DFT results

- WCl6 adsorbed on the W-precovered (18.5 nm⁻²), Si-terminated (112) surface of tetragonal WSi2, 1.24 nm² cell: RPBE//rev-vdW-DF2 (remark: the same calculation in rev-vdW-DF2 missed its lab check on clean surfaces; an adsorbed state may be short-lived; it may split as it lands; the layer is metastable) binding energy to the surface (negative if bound) -4.04 eV
- SiCl2 on the Ni/Si-terminated NiSi(010) surface (b < a < c setting): RPBE//rev-vdW-DF2 (remark: the same calculation in rev-vdW-DF2 missed its lab check) binding energy to the surface (negative if bound) -1.91 eV, E_f [HCl(g)/SiH4(g)/H2(g) reference] -1.99 eV
- SiHCl3 adsorbed on the clean W(110) surface, coverage 0.88 per nm², intact: vdW-DF2 (remark: the same calculation in r2SCAN+rVV10 missed its lab check; at best metastable, as a reacted form is lower in r2SCAN+rVV10) ΔE_ads (negative means binding) -0.37 eV
- CO2 adsorbed on Rh(111) already carrying 6.0 O adatoms per square nanometre, 1.01 nm² cell: r2SCAN+rVV10//rev-vdW-DF2 (remark: the same calculation in rev-vdW-DF2 missed its lab check on clean surfaces; the slab's lower magnetic state isn't used) binding energy to the surface (negative if bound) -0.44 eV, change in adsorbate binding energy from the clean surface (positive = weakened, negative = strengthened) -0.17 eV
- XeF2 on the unhydroxylated, clean rutile SnO2(110) slab, coverage 0.78 per nm², intact: rev-vdW-DF2//r2SCAN+rVV10 (remark: not checked against measurements; depends on the slab's thickness; at best metastable, as a reacted form is lower in r2SCAN+rVV10) ΔE_ads (negative means binding) -0.98 eV
- MoCl5 adsorbed on bare Ge(100), with buckled dimers (p(2×2)), coverage 0.78 per nm², intact: HSE06-D3//r2SCAN+rVV10 (remark: the same calculation in r2SCAN+rVV10 missed its lab check) ΔE_ads (negative means binding) -3.92 eV
- HF adsorbed on Si0.5Ge0.5(100), with OH on each dimer's Si and H on its Ge, on alternate sides of the row, coverage 0.82 per nm², intact: rev-vdW-DF2//r2SCAN+rVV10 (remark: not checked against measurements; one random arrangement of the alloy) ΔE_ads (negative means binding) -0.67 eV
- RuCp2 adsorbed on hydroxylated monoclinic HfO2(-111), with 2.3 terminal OH and 2.3 bridging OH per nm², coverage 0.76 per nm², intact: RPBE-D3//r2SCAN+rVV10 (remark: not checked against measurements) ΔE_ads (negative means binding) -0.66 eV
- HfF4 adsorbed on Cl-terminated Si(100)-(2×1) with one Cl per dimer atom, coverage 0.85 per nm², intact: RPBE-D3//r2SCAN+rVV10 (remark: not checked against measurements; at best metastable, as a reacted form is lower in r2SCAN+rVV10) ΔE_ads (negative means binding) -0.09 eV
- SiMe4 adsorbed on bare NiAl(110), coverage 1.08 per nm², intact: rev-vdW-DF2 (remark: the same calculation in r2SCAN+rVV10 missed its lab check) ΔE_ads (negative means binding) -0.34 eV
- HNEtMe adsorbed on amorphous Al2O3 with 7.2 OH per nm², coverage 0.90 per nm², intact: HSE06-D3//r2SCAN+rVV10 (remark: not checked against measurements; one small patch, and a learned potential made the glass; the surface is metastable, as it has a lower form) ΔE_ads (negative means binding) -1.45 eV
- atomic H adsorbed on Pt(111), with a quarter layer of O in fcc hollows (2×2), coverage 0.94 per nm²: rev-vdW-DF2 (remark: not checked against measurements) ΔE_ads (negative means binding) -2.80 eV, adsorption energy relative to ½ H2 -0.37 eV
- BF3/freestanding 1L-MoS2 with V_S in the top S plane at a concentration of 1 per 16 sites of that plane, coverage 0.72 per nm², intact: HSE06-D3//r2SCAN+rVV10 (remark: not checked against measurements) ΔE_ads (negative means binding) -0.25 eV
- EtOH adsorbed on bare MgO(100), coverage 0.71 per nm², intact: ωB97M-V//r2SCAN+rVV10 ΔE_ads (negative means binding) -0.74 eV
- SiCl3OH* on Si-terminated Mo3Si(110): rev-vdW-DF2 (remark: this method missed its lab check) binding energy to the surface (negative if bound) -0.58 eV, energy of formation from H2O(g), SiH4(g), HCl(g) and H2(g) -3.86 eV
- NbCl3* on Si-terminated NbSi2(10-12): rev-vdW-DF2 (remark: this method missed its lab check; the surface itself rearranges) binding energy to the surface (negative if bound) -4.36 eV, formation energy relative to Nb(s), HCl(g) and H2(g) -4.59 eV